Calculated properties

Ca2CuZn [P4/mmm]
functional: r2SCAN meta-GGA
states at the Fermi level: 0.72 per eV per atom

Mg2Ir3PdSn4 [P-4m2]
functional: r2SCAN meta-GGA
states at the Fermi level: 0.39 per eV per atom

V3AuN [Pm-3m]
functional: r2SCAN meta-GGA
states at the Fermi level: 0.72 per eV per atom

NbTe3 [Cmcm]
functional: r2SCAN+rVV10
states at the Fermi level: 0.35 per eV per atom